Computed values

Q: What does HSE06 give for a Ta₅Pt(100) slab [C2/m, no. 12] (14.4 Å thick film)?
A: The average DOS within approximately ±0.2 eV of the Fermi level is 0.665 states/eV per atom.

Task: estimate the r2SCAN result for the (110) surface of MnRhTe [F-43m] (6.4 Å film).
Answer: average DOS within approximately ±0.2 eV of the Fermi level 0.417 states/eV per atom, spin polarisation near the Fermi level 73.92 % and largest single-site spin moment (m_max) 4.083 μ_B

Task: estimate the vdW-DF3-opt2 result for a Pt₈Ge(110) slab [I4/mmm, no. 139] (11.7 Å thick film).
Answer: average DOS within approximately ±0.2 eV of the Fermi level 1.153 states/eV per atom

Task: estimate the r2SCAN+SOC result for a V₃W₃Mo(100) slab [P1̄, no. 2] (9.2 Å thick film).
Answer: average DOS within approximately ±0.2 eV of the Fermi level 0.770 states/eV per atom

Task: estimate the r2SCAN+SOC result for Cu2SiSe4 [I-42m].
Answer: average DOS within approximately ±0.2 eV of the Fermi level 0.785 states/eV per atom

Q: What does BLYP give for a HfCuZn(101̄0) slab [P6̄2m, no. 189] (11.7 Å thick film)?
A: The average DOS within approximately ±0.2 eV of the Fermi level is 0.873 states/eV per atom.

Task: estimate the HISS result for Ti₄W [P2₁/m, no. 11].
Answer: average DOS within approximately ±0.2 eV of the Fermi level 0.504 states/eV per atom

Task: estimate the PBEsol result for W₃Mo₃Al₂ [R32, no. 155].
Answer: average DOS within approximately ±0.2 eV of the Fermi level 0.442 states/eV per atom, VRH shear modulus G 139.5 GPa, Hill-averaged Young's modulus 353.7 GPa, C11 431.9 GPa, C12 155.0 GPa and C13 174.8 GPa

Q: What does HSE06 give for the (110) surface of LuPo [Fm-3m] (8.7 Å film)?
A: The average DOS within approximately ±0.2 eV of the Fermi level is 0.900 states/eV per atom.

Task: estimate the r2SCAN result for TaO [Pm-3m].
Answer: average DOS within approximately ±0.2 eV of the Fermi level 0.270 states/eV per atom

Q: What does r2SCAN give for a TaRh₃(0001) slab [P6₃/mmc, no. 194] (13.3 Å thick film)?
A: The average DOS within approximately ±0.2 eV of the Fermi level is 0.847 states/eV per atom.

Task: estimate the PBEsol result for an AlNbCN(112̄0) slab [P3m1, no. 156] (8.1 Å thick film).
Answer: average DOS within approximately ±0.2 eV of the Fermi level 0.253 states/eV per atom